Simulation summary

Q: What does DFT (r2SCAN) give for Ag7Au3Al intermetallic in P3m1?
A: The principal EFG component V_zz at the Al site is 0.08 ×10²¹ V/m², the (V_xx − V_yy)/V_zz at the Al site is 0.00, the absolute value of eQV_zz/h at the aluminum nucleus is 0.266 MHz and the highest-frequency Al NQR line is 0.080 MHz.

Q: What does r²SCAN+rVV10 give for AgNI in P21/c?
A: The E_f is -0.17 eV/atom.

Task: estimate the r²SCAN+rVV10 result for C16H14F6N4O6S2Te2 in P-1.
Answer: E_f -0.48 eV/atom

Q: What does DFT (r2SCAN) give for the bismuth gallium niobium oxide Bi6GaNb3O18 in P1?
A: The Nb–O nearest-neighbor distance is 1.82 Å, the Ga–O nearest-neighbor distance is 1.88 Å and the Bi–O nearest-neighbor distance is 2.14 Å.

Task: estimate the DFT (r2SCAN) result for Ag3TaI2F6 in C2/m.
Answer: principal EFG component V_zz at the Ta site 5.93 ×10²¹ V/m², (V_xx − V_yy)/V_zz at the Ta site 0.08, absolute value of eQV_zz/h at the tantalum nucleus 455 MHz, highest-frequency Ta NQR line 97.4 MHz, principal EFG component V_zz at the I site 20.7 ×10²¹ V/m² and (V_xx − V_yy)/V_zz at the I site 0.71

Q: What does DFT (r2SCAN) give for VNi4Cu3 in I4/mmm?
A: The real permittivity ε′ at 633 nm is -16 and the ε_2 at 633 nm is 31.

Task: estimate the hybrid DFT (HSE06) result for the calcium nickel protactinium oxide Ca2NiPaO6 in C2/m.
Answer: computed min. direct gap 2.43 eV and computed energy gap including spin-orbit interaction 2.34 eV

Task: estimate the r²SCAN+U result for the thallium cobalt scandium fluoride Tl2Co3ScF12 in C2/m.
Answer: 3d-projected electron count per Sc site in the occupied bands 1.0, barycentre of the filled part of the Sc 3d band referenced to the Fermi energy -4.77 eV, 2p-projected electron count per F site in the occupied bands 5.7 and barycentre of the filled part of the F 2p band referenced to the Fermi energy -4.08 eV

Task: estimate the DFT (r2SCAN) result for ScTaAl2 intermetallic in P4/mmm.
Answer: real permittivity ε′ at 633 nm 1.5 and ε_2 at 633 nm 21

Q: What does r²SCAN+U shifted to the HSE06 gap give for layered LiFeO2 in R-3m?
A: The RI at 589 nm (polarization ⊥ c) is 2.22 and the c-axis refractive index at 589 nm is 2.02.
In the lab, LiFeO2 (phase not stated) shows a refractive index of 2.14 (at 589 nm).

Task: estimate the r²SCAN+rVV10 result for TiNF in Pmmn.
Answer: density of states effective mass of holes 1.5 m_0, VB effective density of states at 300 K 4.4e+19 cm⁻³ and energy spacing of the two uppermost valence bands 1.34 eV

Task: estimate the DFT (r2SCAN) result for CaLaNiCu intermetallic in Amm2.
Answer: C11 79.1 GPa, C12 39.8 GPa, C13 38.3 GPa, C22 71.1 GPa, C23 33.9 GPa and C33 54.5 GPa

Q: What does DFT (r2SCAN) give for Sr2NH in R-3m?
A: The in-plane (ab) hole effective mass is 8.9 m_0 and the effective mass of holes in the c direction is 19 m_0.

Task: estimate the DFT (r2SCAN) result for Sr3Pt2Sn3 intermetallic in Cmcm.
Answer: Pt–Sn nearest-neighbor distance 2.71 Å, Sr–Sn nearest-neighbor distance 3.29 Å and Sr–Pt nearest-neighbor distance 3.30 Å

Task: estimate the DFT (r2SCAN) result for TlAg2IF2 in P21/m.
Answer: principal EFG component V_zz at the Tl site -19.5 ×10²¹ V/m², (V_xx − V_yy)/V_zz at the Tl site 0.09, principal EFG component V_zz at the I site -24.0 ×10²¹ V/m², (V_xx − V_yy)/V_zz at the I site 0.22, absolute value of eQV_zz/h at the iodine nucleus 399 MHz and highest-frequency I NQR line 119 MHz

Q: What does DFT (r2SCAN) give for MgIr4Al3 in P4/mmm?
A: The average Bader volume of Mg is 4.5 Å3, the average Bader volume of Ir is 22.9 Å3 and the average Bader volume of Al is 4.3 Å3.

Task: estimate the r²SCAN+rVV10 shifted to the HSE06 gap result for the thallium scandium plutonium telluride Tl3ScPu2Te6 in C2/m.
Answer: long-wavelength refractive index 3.06, optical dielectric constant 9.37, refractive index at 589 nm 3.50, long-wavelength birefringence 0.073, 589 nm birefringence 0.223 and direct optical absorption onset E_onset at 1 μm⁻¹ 1.49 eV

Task: estimate the DFT (r2SCAN) result for V14WCr intermetallic in Cmmm.
Answer: E_f 0.00 eV/atom

Task: estimate the DFT (r2SCAN) result for Nb6VRh intermetallic in Pm-3.
Answer: 4d-projected electron count per Nb site in the occupied bands 4.2, barycentre of the filled part of the Nb 4d band referenced to the Fermi energy -2.00 eV, 3d-projected electron count per V site in the occupied bands 3.7, barycentre of the filled part of the V 3d band referenced to the Fermi energy -1.37 eV, 4d-projected electron count per Rh site in the occupied bands 8.1 and barycentre of the filled part of the Rh 4d band referenced to the Fermi energy -3.14 eV

Q: What does DFT (r2SCAN) give for Y3RuIn5 intermetallic in P-62m?
A: The unscreened plasma frequency is 3.13 eV, the root-mean-square Fermi velocity is 4.15 ×10⁵ m/s, the electrical resistivity times electron MFP is 22.4 ×10⁻¹⁶ Ω m², the lowest plasma frequency ω_p is 2.90 eV, the largest principal plasma frequency is 3.24 eV and the best-axis ρλ is 21.6 ×10⁻¹⁶ Ω m².

Task: estimate the r²SCAN+rVV10 result for the barium bismuth phosphide Ba5Bi2P in C2/c.
Answer: bulk modulus 25 GPa

Q: What does DFT (r2SCAN) give for TiRhPt intermetallic in P63/mmc (remark: metallic, and in good metals electrons carry most of the heat)?
A: The electron thermal conductivity k_e at 300 K (WF law) is 16 W m-1 K-1, the K/G is 3.91, the longitudinal elastic wave velocity (v_l) is 4.92 km/s, the v_t is 2.15 km/s, the average sound velocity is 2.43 km/s, the Debye characteristic temperature is 295 K and the κ_ph,min is 0.85 W m-1 K-1.

Q: What does r²SCAN+rVV10 give for the cesium rubidium silver iodide CsRbAg2I4 in I222?
A: The cell volume per atom is 41.7 Å^3/atom.

Q: What does r²SCAN+rVV10 shifted to the HSE06 gap give for BaBSe3 in P21/c?
A: The RI at 589 nm (close to the ab-plane normal) is 2.48, the refractive index at 589 nm for light polarized at 4° to a is 2.61 and the real part of the refractive index for E ∥ b at 589 nm is 3.75.